According to harmonic transition-state theory on optB88-vdW//rev-vdW-DF2, the reaction Ir(C2H4)2(Cp)* → Ir(C2H4)(Cp)* + C2H4* on Ir(211) precovered with 7.7 CO per nm² (cell cross-section 1.82 nm^2) (remark: the same calculation in rev-vdW-DF2 missed its lab check on clean surfaces' barriers; may be too fast, as any rise to the separated fragments isn't counted) has a log10 of the forward rate constant in s⁻¹ at 200 °C of 12.6, a log10 of the forward rate constant in s⁻¹ at 300 °C of 12.7 and a log10 of the forward rate constant in s⁻¹ at 400 °C of 12.8.

At the harmonic transition-state theory on optB88-vdW//rev-vdW-DF2 level, the reaction Si2H6* → 2 SiH3* on Ni/Si-terminated NiSi(111) precovered with 2.6 PF3 per nm² (1.16 nm² cell) (remark: the same calculation in rev-vdW-DF2 missed its lab check on clean surfaces' barriers; the surface itself rearranges; the layer rearranges into a higher form than its reference, and a lower one may exist) shows a log10 of the forward rate constant in s⁻¹ at 200 °C of 2.6, a log10 of the forward rate constant in s⁻¹ at 300 °C of 4.0, a log10 of the forward rate constant in s⁻¹ at 400 °C of 5.1 and a common logarithm of the rate constant of the back reaction in s⁻¹ per site, at 300 °C and unit coverages of -7.3.

At the harmonic transition-state theory on r2SCAN+rVV10//rev-vdW-DF2 level, the reaction AlH2(acac)* → AlH2* + acac* on Al/Cu-terminated θ-CuAl2(101) (acac: acetylacetonate) (remark: the same calculation in rev-vdW-DF2 missed its lab check on barriers; DFT didn't follow the whole path) shows a log10 of the forward rate constant in s⁻¹ at 200 °C of 2.1, a log10 of the forward rate constant in s⁻¹ at 300 °C of 4.2, a log10 of the forward rate constant in s⁻¹ at 400 °C of 5.7, a common logarithm of the rate constant of the back reaction in s⁻¹ per site, at 300 °C and unit coverages of 8.1 and a log10 of the reaction probability per gas-surface collision at 300 °C of -0.1.

According to harmonic transition-state theory on RPBE//rev-vdW-DF2, the reaction Ti(CH3CH(CH3)O)4* → Ti(CH3CH(CH3)O)3(CH3C(CH3)O)* + H* on Si-terminated C54-TiSi2(111) precovered with 17.6 Ti per nm² (cell cross-section 1.82 nm^2) (remark: an adsorbed state may be short-lived; the surface itself rearranges; only an estimate, as no saddle converged; may be too fast, as any rise to the separated fragments isn't counted) has a log10 of the forward rate constant in s⁻¹ at 200 °C of 8.4, a log10 of the forward rate constant in s⁻¹ at 300 °C of 9.1 and a log10 of the forward rate constant in s⁻¹ at 400 °C of 9.6.

At the harmonic transition-state theory on optB88-vdW//rev-vdW-DF2 level, CH<sub>3</sub>CH<sub>2</sub>OH(ads) → CH<sub>2</sub>CH<sub>2</sub>OH(ads) + H(ads) on Me-amd-precovered (2.5 nm⁻²) Rh(111) (1.57 nm² cell, Me-amd: N,N'-dimethylacetamidinate) (remark: the same calculation in rev-vdW-DF2 missed its lab check on clean surfaces' barriers) shows a log10 of the forward rate constant in s⁻¹ at 200 °C of 3.3, a log10 of the forward rate constant in s⁻¹ at 300 °C of 4.9, a log10 of the forward rate constant in s⁻¹ at 400 °C of 6.0 and a common logarithm of the rate constant of the back reaction in s⁻¹ per site, at 300 °C and unit coverages of 8.4.

According to harmonic transition-state theory on RPBE//rev-vdW-DF2, the surface reaction SiBr<sub>2</sub>N(CH<sub>3</sub>)<sub>2</sub>_ads → N(CH<sub>3</sub>)<sub>2</sub>_ads + SiBr<sub>2</sub>_ads on Mo<sub>5</sub>Si<sub>3</sub>(110), Si termination has a log10 of the forward rate constant in s⁻¹ at 200 °C of 10.7, a log10 of the forward rate constant in s⁻¹ at 300 °C of 11.3, a log10 of the forward rate constant in s⁻¹ at 400 °C of 11.7 and a common logarithm of the rate constant of the back reaction in s⁻¹ per site, at 300 °C and unit coverages of 4.3.

According to harmonic transition-state theory on r2SCAN+rVV10//rev-vdW-DF2, the bond-breaking step MoO<sub>2</sub>Cl<sub>2</sub>* → MoOCl<sub>2</sub>* + O* on boron-precovered molybdenum (321), 16.2 B nm⁻² (cell cross-section 1.11 nm^2) (remark: the same calculation in rev-vdW-DF2 missed its lab check on clean surfaces' barriers; it may split as it lands; the search may have missed a lower arrangement of the layer; may be too fast, as any rise to the separated fragments isn't counted) has a log10 of the forward rate constant in s⁻¹ at 200 °C of 0.4, a log10 of the forward rate constant in s⁻¹ at 300 °C of 2.6 and a log10 of the forward rate constant in s⁻¹ at 400 °C of 4.2.

According to harmonic transition-state theory on RPBE//rev-vdW-DF2, the elementary step C<sub>2</sub>H<sub>5</sub>* → CH<sub>3</sub>CH* + H* on D0₂₃-type ZrAl<sub>3</sub>(110) with Al termination has a log10 of the forward rate constant in s⁻¹ at 200 °C of -0.7, a log10 of the forward rate constant in s⁻¹ at 300 °C of 1.6, a log10 of the forward rate constant in s⁻¹ at 400 °C of 3.2 and a common logarithm of the rate constant of the back reaction in s⁻¹ per site, at 300 °C and unit coverages of 1.5.

At the harmonic transition-state theory on rev-vdW-DF2 level, N<sub>2</sub>O* → N<sub>2</sub>* + O* on Ru(0001) already carrying 9.8 × 10¹⁴ CO/cm² (cell cross-section 1.02 nm^2) (remark: this method missed its lab check on clean surfaces' barriers) shows a log10 of the forward rate constant in s⁻¹ at 200 °C of 7.8, a log10 of the forward rate constant in s⁻¹ at 300 °C of 8.5, a log10 of the forward rate constant in s⁻¹ at 400 °C of 9.1, a common logarithm of the rate constant of the back reaction in s⁻¹ per site, at 300 °C and unit coverages of -14.8 and a log₁₀ of the reaction probability per gas-surface collision at 300 °C, without blocking by the layer of -0.5.

At the harmonic transition-state theory on r2SCAN+rVV10//rev-vdW-DF2 level, the reaction Hf(CH3)(NH3)Cp2* → Hf(CH3)Cp2* + NH3* on Hf/N-terminated HfN(100) (remark: the same calculation in rev-vdW-DF2 missed its lab check on barriers) shows a log10 of the forward rate constant in s⁻¹ at 200 °C of 8.9, a log10 of the forward rate constant in s⁻¹ at 300 °C of 9.7, a log10 of the forward rate constant in s⁻¹ at 400 °C of 10.3 and a common logarithm of the rate constant of the back reaction in s⁻¹ per site, at 300 °C and unit coverages of -2.3.

At the harmonic transition-state theory on rev-vdW-DF2 level, the reaction Co(Me-amd)2* → Co(Me-amd)* + Me-amd* on Si-terminated CoSi2(111) precovered with 8.1 H per nm² (1.49 nm² cell, Me-amd: N,N'-dimethylacetamidinate) (remark: this method missed its lab check on clean surfaces' barriers; it may split as it lands; the layer has a lower arrangement that the search missed; the saddle has no imaginary mode on a rigid slab; may be too fast, as any rise to the separated fragments isn't counted) shows a log10 of the forward rate constant in s⁻¹ at 200 °C of 6.5, a log10 of the forward rate constant in s⁻¹ at 300 °C of 7.4 and a log10 of the forward rate constant in s⁻¹ at 400 °C of 8.1.

At the harmonic transition-state theory on rev-vdW-DF2 level, Al(CH<sub>3</sub>CH(CH<sub>2</sub>)CH<sub>3</sub>)(CH<sub>2</sub>CHCH<sub>2</sub>)* decomposition to Al(CH<sub>3</sub>CH(CH<sub>2</sub>)CH<sub>3</sub>)* and CH<sub>2</sub>CHCH<sub>2</sub>* on aluminum-terminated Ni<sub>2</sub>Al<sub>3</sub>(10-11) (remark: this method missed its lab check on barriers; the saddle has no imaginary mode on a rigid slab; the barrier may be too low, as DFT didn't follow the whole path) shows a log10 of the forward rate constant in s⁻¹ at 200 °C of 11.1, a log10 of the forward rate constant in s⁻¹ at 300 °C of 11.3, a log10 of the forward rate constant in s⁻¹ at 400 °C of 11.5 and a common logarithm of the rate constant of the back reaction in s⁻¹ per site, at 300 °C and unit coverages of 5.9.

According to harmonic transition-state theory on r2SCAN+rVV10//rev-vdW-DF2, the O-transfer step from adsorbed CCHC(O)O to the Pt(111) surface, CCHC(O)O* → CCHCO* + O* (remark: the same calculation in rev-vdW-DF2 missed its lab check on barriers) has a log10 of the forward rate constant in s⁻¹ at 200 °C of 0.2, a log10 of the forward rate constant in s⁻¹ at 300 °C of 2.4, a log10 of the forward rate constant in s⁻¹ at 400 °C of 4.0 and a common logarithm of the rate constant of the back reaction in s⁻¹ per site, at 300 °C and unit coverages of 3.8.

At the harmonic transition-state theory on RPBE//rev-vdW-DF2 level, the elementary step CH<sub>3</sub>NC(CH<sub>2</sub>)N* → CH<sub>2</sub>CN* + CH<sub>3</sub>N* over Al/Cu-terminated η2-CuAl(001) with lattice axes ordered b < c < a (remark: the barrier may be too low, as DFT didn't follow the whole path) shows a log10 of the forward rate constant in s⁻¹ at 200 °C of 0.1, a log10 of the forward rate constant in s⁻¹ at 300 °C of 2.5, a log10 of the forward rate constant in s⁻¹ at 400 °C of 4.3 and a common logarithm of the rate constant of the back reaction in s⁻¹ per site, at 300 °C and unit coverages of 2.4.